We ran HSE06 on an interface-adjacent O vacancy for o-HfO<sub>2</sub>(100) on a-SiO<sub>2</sub> (0.3 Å from interface 2 on the o-HfO<sub>2</sub> side, site with 2 Hf and 1 Si neighbours) (remark: one site in one model; this method missed its lab check) and found that its isotropic Si-29 hyperfine coupling of the atom with the most spin (charge state +1) is -577.8 MHz. We ran HSE06 on Se on Si's site near the interface of pseudomorphic Si0.75Ge0.25 on Si(001) (2.1 Å inside the Si<sub>0.75</sub>Ge<sub>0.25</sub> layer from interface no. 1, 4-fold Si coordination) (remark: one site in one model; this method missed its lab check) and found that its isotropic Si-29 hyperfine coupling of the atom with the most spin (charge state +1) is -39.0 MHz. When interstitial O near the HfO<sub>2</sub>/Si(001) interface (0.9 Å into the amorphous HfO2 from interface 2, the lower (001) face of Si against HfO2, bonded to 1 Hf + 1 Si at charge 0, bonded to 1 Hf + 1 Si at charge -2) is calculated with HSE06 (remark: one site in one model; its rebonding leaves an atom further out short of a bond; this method missed its lab check), the isotropic Si-29 hyperfine coupling of the atom with the most spin (charge state -1) is -312.2 MHz. When near-interface V_Ge in a SiO<sub>2</sub>/Si<sub>0.75</sub>Ge<sub>0.25</sub>(110) stack (Si<sub>0.75</sub>Ge<sub>0.25</sub> strained to the Si lattice) (8.7 Å from interface 1 on the Si<sub>0.75</sub>Ge<sub>0.25</sub> side, at a site with 2 Ge and 2 Si nearest neighbours) is calculated with HSE06 (remark: one site in one model; this method missed its lab check), the isotropic Si-29 hyperfine coupling of the atom with the most spin (charge state -1) is -401.9 MHz. When a Si dangling bond (backed by three C) with added NH2 near the interface of nitrided SiO2 on the polar faces of 4H-SiC (0.7 Å into the 4H-SiC from interface 1, the Si face, (0001), of 4H-SiC against nitrided SiO2) is calculated with HSE06 (remark: one site in one model; the passivant also bonds to other atoms; its rebonding leaves an atom further out short of a bond; its depth differs with its charge; this method missed its lab check), the isotropic Si-29 hyperfine coupling of the atom with the most spin (charge state +1) is -323.9 MHz. We ran HSE06 on a Si vacancy near the interface of SiO2 on Si(111) (8.0 Å into the Si from interface 1, at a site bonded to 4 Si) (remark: one site in one model; this method missed its lab check) and found that its isotropic Si-29 hyperfine coupling of the atom with the most spin (charge state -1) is -417.5 MHz. When interstitial H at the interfaces of SiO<sub>2</sub> on both polar surfaces of GaN (1.8 Å into amorphous SiO<sub>2</sub> from interface 1, Ga face (0001) of GaN against SiO<sub>2</sub>, bonded to 1 O at charge +1 and to 1 Si at charge -1) is calculated with HSE06 (remark: one site in one model; the H stays a proton, with its electrons on the stack's own atoms; this method missed its lab check), the isotropic Si-29 hyperfine coupling of the atom with the most spin (charge state 0) is -734.1 MHz. We ran HSE06+D3(BJ) on an O vacancy near the interface of amorphous SiO2 on monolayer MoS2 (5.1 Å into the amorphous SiO2 from interface 1, at a site bonded to 2 Si) (remark: one site in one model; this method missed its lab check) and found that its isotropic Si-29 hyperfine coupling of the atom with the most spin (charge state +1) is -992.0 MHz.